Computed values

According to r2SCAN+U shifted to the HSE06 gap, SrGaUO5 (C2/c) has a n(589 nm) at 29° from the a axis of 1.90, a RI at 589 nm (along b) of 1.92 and a refractive index at 52° from [001] at a wavelength of 589 nm of 1.93.

According to r2SCAN+rVV10, K2NaUSe4 (P2/m) has an energy above hull (E_hull) of 17 meV/atom, a crystal binding energy relative to isolated atoms of 3.94 eV atom⁻¹, a density ρ of 4.69 g cm⁻³ and a SOC-corrected formation energy of -1.473 eV atom⁻¹.

At the r2SCAN+rVV10 level, triclinic C₁₂H₁₅N₃S (P1̄, #2) shows a number of electrons in occupied 3p states per S atom of 4.4 and an occupied S 3p band center relative to the valence band maximum of -1.27 eV.

At the HSE06 level, Rb2NaTmCl6 (Fm-3m) (remark: 4f levels left out) shows a calculated smallest direct gap of 6.56 eV.

At the r²SCAN level, orthorhombic HfTiIr₂ (Cmcm, #63) shows an optical reflectivity R at 450 nm of 48 %, an optical reflectivity R at 550 nm of 52 %, an optical reflectivity R at 633 nm of 54 % and an optical reflectivity R at 650 nm of 54 %.

At the r2SCAN+rVV10 level, TlMgTeI (P3m1) shows a m_h (∥ ab) of 1.2 m_0 and a hole effective mass along [001] of 0.29 m_0.

At the r2SCAN+rVV10 level, monoclinic BaCa₂PbCl₈ (P2/m, #10) shows a calculated spin-orbit-corrected direct band-gap energy of 3.94 eV.

According to r²SCAN, V6Mo5Si (Immm) has an elastic constant C11 of 334 GPa, an elastic constant C12 of 161 GPa, an elastic constant C13 of 195 GPa, an elastic constant C22 of 378 GPa, an elastic constant C23 of 155 GPa and an elastic constant C33 of 336 GPa.

According to r2SCAN+U, Mg3Ti9O20 (P1) has a magnetic moment of 0.03 μB/atom.

According to r²SCAN, orthorhombic Sm₃Ir₂Si₂ (Cmcm, #63) (remark: metallic, and in good metals electrons carry most of the heat) has a Pugh ratio (K/G) of 2.16, a v_l of 4.34 km s⁻¹, a sound velocity v_T (shear mode) of 2.33 km s⁻¹, an average speed of sound of 2.60 km s⁻¹, a characteristic Debye temperature Θ of 281 K and a lower limit of lattice thermal conductivity of 0.66 W m-1 K-1.

According to r2SCAN+rVV10, monoclinic PbIn₂ThTe₄ (P2/m, #10) has a distance between the nearest thorium and tellurium atoms of 3.11 angstrom, a distance between the nearest lead and tellurium atoms of 3.26 angstrom and a distance between the nearest indium and tellurium atoms of 3.30 angstrom.

According to r²SCAN, triclinic Pb₃Bi₂F₁₂ (P1, #1) has an average Bader charge of Pb of 1.63 e, an average Bader charge of Bi of 2.27 e and an average Bader charge of F of -0.78 e.